DFT results

Q: What does r2SCAN meta-GGA give for Ca3SbN(100) surface (No. 221) (remark: may be polar)?
A: The E_surf is 1.04 J m⁻².